formula & symmetry & system & theory & result & lab value \\
\hline
CsRbHfCl6 & F-43m & - & MACE-MPA-0 (machine-learned potential) & polycrystalline transverse sound velocity 1.236 km s⁻¹; Debye temperature from elastic constants 127.2 K & - \\
Sr$_{2}$SeH$_{2}$ & I4/mmm, no. 139 & - & r2SCAN+D3(BJ) & low-frequency dielectric constant 11.6 & - \\
tetragonal AgInS$_{2}$ & - & - & hybrid DFT (HSE06) & calculated minimum direct band gap 1.517 eV & band gap 1.9 eV (chalcopyrite, direct, at unspecified low temperature, electroreflectance) \\
PtMo$_{2}$S$_{3}$Se$_{3}$ & P3m1, no. 156 & - & r2SCAN+rVV10 & density 6.716 g/cm3; average nearest-neighbour interatomic distance 2.452 Å; cell length a 3.418 Å; lattice constant c 17.60 Å; mean distance between the molybdenum site and the 6 closest atoms 2.500 Å & - \\
Ga$_{3}$PAs$_{2}$ & I$\bar{4}$m2, no. 119 & -1.2% (001) biaxial strain & GFN1-xTB (tight binding) & atomic volume 23.2 Å³/atom & - \\
Nb$_{3}$Pd & Pm$\bar{3}$n, no. 223 & - & AM05 & electronic DOS in a window of about ±0.2 eV centered on the Fermi energy 1.270 states/eV per atom & - \\
ScAlN$_{2}$ & R$\bar{3}$m, no. 166 & P = 8 GPa & PBEsol on HSE06 bands + spin-orbit coupling & isotropically averaged electron mobility μ$_{e}$ at 300 K 616.2 cm²/Vs; ab-plane electron mobility μ$_{e}$ at T = 300 K 599.8 cm²/Vs; electron mobility (∥ c, 300 K) 649.0 cm²/Vs; directionally averaged hole mobility at 300 K 401.8 cm²/Vs; hole mobility in the ab plane at 300 K 230.5 cm²/Vs; hole mobility along the c axis at 300 K 744.4 cm²/Vs & - \\
Zn$_{2}$GaBiO$_{6}$ & R3, no. 146 & - & DFT-PBEsol & elastic modulus C$_{33}$ 235.8 GPa; elastic modulus C$_{44}$ 58.78 GPa; Voigt-Reuss-Hill Poisson ratio ν$_{VRH}$ 0.328; longitudinal wave speed c$_{L}$ in a polycrystal 5.864 km s⁻¹; polycrystalline transverse sound velocity 2.965 km s⁻¹; Debye temperature from elastic constants 444.2 K & - \\